Crystal	Symmetry	Case	Method	Remark	Result
gas-phase ion-pair formation e⁻ + BCl3(thf) → BCl3⁻ + THF⁺ + e⁻	-	thf: tetrahydrofuran	r2SCAN-D4//ωB97X-D3(BJ)	not checked against measurements	thermodynamic energy threshold E_thr at 0 K 8.95 eV
step in which adsorbed H2O and adsorbed Cl react to give adsorbed HCl and adsorbed OH on Co/Si-terminated CoSi2(110)	-	-	harmonic transition-state theory on RPBE//rev-vdW-DF2	-	common logarithm of the rate constant of the forward reaction in s⁻¹ per site, at 200 °C and unit coverages 8.3; common logarithm of the rate constant of the forward reaction in s⁻¹ per site, at 300 °C and unit coverages 8.9; common logarithm of the rate constant of the forward reaction in s⁻¹ per site, at 400 °C and unit coverages 9.3; log10 of the backward rate constant in site⁻¹ s⁻¹ at 300 °C and unit coverages 11.1
pristine copper (111) substrate	-	C atom (in C6H15InN; bonded to 2 H, C and In) of reacted (3-dimethylaminopropyl)dimethylindium (split into C6H15InN (on Cu) and CH3 (on Cu)), coverage 1.14 per nm²	PBEsol ΔSCF on r2SCAN+rVV10 geometries	not checked against measurements; other products may be lower	core-level C 1s binding-energy shift (relative to C bonded to 2 H, C and In in gaseous InMe2(dmp), after adding the adsorbate-free surface's work function) -0.30 eV
aluminum	Fm-3m	F diffusing interstitially, at the highest saddle for diffusion in three dimensions, F next to 2 Al	r2SCAN	rough, from a coarse k-mesh	relaxation volume 14.8 Å³
silicon	-	Zn_Si–As_Si pair, in its lowest form at each charge	r2SCAN	the spin is unsure; one charge would lose its carrier to a band	donor level (0/+1) above E_v -0.11 eV; pressure coefficient of ε(+1/0) − E_V -5 meV/GPa; pressure derivative of the (+1/0) level depth below the conduction-band minimum -13 meV/GPa
gas-phase ion-pair formation e⁻ + GeCl3(SMe) → GeCl3⁻ + SMe⁺ + e⁻	-	-	PBE0-D3(BJ)//ωB97X-D3(BJ)	not checked against measurements	thermodynamic energy threshold E_thr at 0 K 8.35 eV
amorphous InGaZnO4 (cooled at 270 K/ps)	-	O atom (bonded to 2 Ga and 1 Zn; 2.85 Å from the defect) at interstitial H (charge +1; as a hydroxyl; nearest metals Ga at 2.4 Å, Zn at 2.6 Å, Ga at 2.6 Å, In at 2.7 Å and In at 2.7 Å)	r2SCAN	not checked against measurements; a learned potential made the glass; without the cell's charged background, about 0.2 eV higher per unit of positive charge; with the core hole its sign may differ	initial-state O 1s binding energy relative to the average for oxygen in the defect-free film -0.19 eV; initial-state ΔBE(O 1s) vs. the same atom without the defect 0.38 eV
amorphous InGaZnO_x (In/Ga/Zn molar ratio 10/1/1)	-	O atom (bonded to 4 In; 3.60 Å from the defect) at interstitial H (charge +1; as a hydroxyl; nearest metals In at 2.5 Å, In at 2.6 Å, In at 2.6 Å, In at 2.9 Å and In at 3.1 Å)	r2SCAN	such values missed their lab check; a learned potential made the glass	oxygen-17 quadrupolar coupling C_Q -2.82 MHz; asymmetry parameter η of the electric field gradient tensor 0.73
amorphous InGaZnO_x (In/Ga/Zn molar ratio 1/1/2)	-	Zn atom (bonded to 4 O; to 3 O without the defect; 3.18 Å from the defect) at an O vacancy (charge 0; the missing O was bonded to 2 Ga and 1 Zn; nearest metals Ga at 1.4 Å, Ga at 1.4 Å, Zn at 2.1 Å, In at 3.1 Å and Zn at 3.2 Å)	r2SCAN	not checked against measurements; a learned potential made the glass; with the core hole its sign may differ	initial-state Zn 1s binding energy relative to the average for zinc in the defect-free film 0.17 eV; initial-state ΔBE(Zn 1s) vs. the same atom without the defect -0.63 eV
amorphous ternary oxide containing indium and zinc in a mole ratio of 1 to 1	-	O atom (neighbours Zn at 1.99 Å (which has 4 O), Zn at 2.01 Å (4 O), Zn at 2.02 Å (3 O), In at 2.16 Å (6 O); 2.89 Å from the defect) at an O vacancy (charge +1; the missing O was bonded to 1 In and 2 Zn; nearest metals Zn at 1.7 Å, Zn at 1.9 Å, In at 2.4 Å, In at 3.4 Å and Zn at 3.6 Å)	HSE06 on r2SCAN geometries	a learned potential made the glass; it may ionize in a larger cell; this form is never the stable one in HSE06	atomic s spin population ρ_s in the PAW sphere 0.004 electrons; l = 1 projected spin population in the atom's PAW augmentation sphere 0.028 electrons
α-PbO2-phase TiO2 with 1 W on the Ti sublattice and 2 N on the O sublattice per 8-f.u. supercell	-	lowest arrangement found, stress-free, space group C2	HSE06 on r2SCAN+rVV10 geometries	not checked against measurements; the α-PbO2-type cell's phonons weren't tested	theoretical VBM–CBM gap 3.26 eV
MoO2 adsorbed on Si-terminated t-MoSi2(112)	-	-	optB88-vdW//rev-vdW-DF2	the same calculation in rev-vdW-DF2 missed its lab check	surface binding energy of the adsorbate, E_b (negative if bound) -5.97 eV; ΔE_f (vs. Mo(s), H2O(g), H2(g)) -2.00 eV
gaseous GeMe3(iPr)	-	name: isopropyltrimethylgermane	ωB97M-V without VV10//ωB97X-D3(BJ)	-	permanent dipole moment (PDM) 0.13 D
dinickel silicide	Pnma	freestanding [010]-oriented nanowire, 0.57 nm in diameter,, 9 atoms per repeat, as Ni6Si3, 300 K, current along the wire	PBEsol on rescaled r2SCAN geometries	not checked against measurements	Sharvin conductance 2.52 G₀; area-normalized ballistic conductance 0.756 ×10¹⁵ S/m²; bulk-normalized ballistic conductance per area 1.14; (σ/τ)/(σ/τ)_bulk at equal constant τ 0.762
CHCCCHCHC* → CCHCHCCC* + H* on Al/Ir-terminated IrAl(110)	-	-	harmonic transition-state theory on RPBE//rev-vdW-DF2	-	log10 of the rate constant of the forward reaction in s⁻¹ at 200 °C 4.3; log10 of the rate constant of the forward reaction in s⁻¹ at 300 °C 5.9; log10 of the rate constant of the forward reaction in s⁻¹ at 400 °C 7.0; log10 of the backward rate constant in site⁻¹ s⁻¹ at 300 °C and unit coverages 4.0
HfO2/GaN(0001)	-	Hf atom (bonded to 4 O at 1.96 to 2.18 Å and 2 N at 2.29 to 2.53 Å; 1.0 Å into the amorphous HfO2 from the interface at the N face (000-1) of GaN) in a stack	PBEsol ΔSCF on HSE06 geometries	atoms' shifts narrowly missed their lab check; one small model of the interface; the frozen core made Hf's shifts 21% too large in test molecules	E_B − ⟨E_B⟩ for Hf 4f (average taken inside the amorphous HfO2) 0.13 eV; Hf 4f binding energy shift without final-state screening, measured from the average line inside the amorphous HfO2 0.26 eV; total minus initial-state Hf 4f core-level shift (both relative to the mean line inside the amorphous HfO2) -0.13 eV
Mo(110) with half a monolayer of O adsorbed at three-fold hollows in a (2×1) pattern	-	surface Mo atom (bonded to 2 O, H and 10 Mo; 1.1 Å below the adsorbate-free surface's top heavy atom) beside reacted HF (split into F (on Mo) and H (on Mo)), coverage 0.89 per nm²	PBEsol ΔSCF on r2SCAN+rVV10 geometries	its lab check passed, but had no case like this; other products may be lower	Mo 3d5/2 binding energy (referenced to the Fermi level, calibrated to one measured line) 228.27 eV; Mo 3d5/2 core-level shift with respect to the substrate line 0.37 eV
TiN (100), bare	-	HfCl4 adsorbed on a full inhibitor layer of butanal (bound by butanal → C4H7O* + ½ H2; 5.6 per nm²), less one molecule per cell,, 1.78 nm² cell	r2SCAN+rVV10	not checked against measurements; it binds more strongly between the inhibitors	molecular adsorption energy (negative if bound) -0.44 eV
ZrClBr⁻(g) → ZrBr⁻(g) + Cl(g)	-	-	ωB97M-V//ωB97X-D3(BJ)	not checked against measurements; a ground state's spin is unsure	ΔE_diss(0 K) 5.77 eV
free-standing (110) slab of tetragonal (P42/nmc) HfO2 with 6 cation layers	-	indexed on a 3.6 × 3.6 × 5.2 Å cell, with 1 × (O replaced by NH) on each face per 26 Å² cell	PBEsol on r2SCAN+rVV10 geometries	not checked against measurements; the film left that phase as it relaxed, and what it became depends on the search; the bare film was held to its symmetry	reaction energy relative to the bare film per O replaced by NH, with NH3 consumed and H2O released (negative if favorable) 0.120 eV
amorphous ternary oxide containing indium and zinc in a mole ratio of 2 to 1	-	In atom (neighbours O at 2.06, 2.15, 2.17, 2.37 and 2.44 Å; H at 1.81 Å; nearest metal Zn at 3.13 Å; 1.81 Å from the defect) at an O vacancy holding two H (charge 0; as two H on metals; the missing O was bonded to 4 In; nearest metals In at 2.1 Å, In at 2.2 Å, In at 2.7 Å, In at 3.0 Å and In at 3.5 Å)	r2SCAN	such values missed their lab check, which had only other elements; a learned potential made the glass; the structure isn't a minimum in HSE06	¹¹⁵In quadrupolar coupling constant C_Q 378 MHz; asymmetry parameter η of the electric field gradient tensor 0.81
the reaction W(C2H5)F2* → W(C2H5)F* + F* on W(110)	-	-	optB88-vdW//rev-vdW-DF2	the same calculation in rev-vdW-DF2 missed its lab check	E_a from the adsorbed reactant 0.34 eV
the reaction CHCHCHCCH* → CHCHCCH* + CH* on Al-terminated θ-CuAl2(001)	-	-	RPBE//rev-vdW-DF2	-	E_a from the adsorbed reactant 1.32 eV
clean β-Si3N4(0001) slab	-	C atom (bonded to H and 2 C, and to N of the surface; C-C 1.55 to 1.57 Å, C-surface N 1.49 Å) of intact adsorbed aniline, coverage 0.67 per nm²	r2SCAN ΔSCF on r2SCAN+rVV10 geometries	its lab check passed, but had no case like this; the surface is metastable, as it has a lower form	C 1s core-electron binding energy (CEBE) from the adsorbate-free substrate's vacuum level on a scale anchored to one measured line 291.72 eV